First-principles data

TiCo2NiO6 (#146) by PET-OMat-S (machine-learned potential) => mean atomic volume 9 Å³ per atom